Computed values

an isolated Co adatom on Al(111) with 25% Mn in the top layer was studied in DFT (PBEsol) (remark: functionals disagree on its spin; the added element's arrangement is assumed), where its nearest-neighbor Al distance at the saddle point of the minimum-barrier hop equals 2.21 Å, its adatom z coordinate at the saddle point of the easiest hop, with the clean surface's topmost atom at z = 0 equals 1.38 Å, its Bader charge at the transition state for the most favourable hop equals -1.66 e and its absolute Hirshfeld spin moment of the adatom at the saddle point of the easiest hop equals 0.53 Bohr magnetons.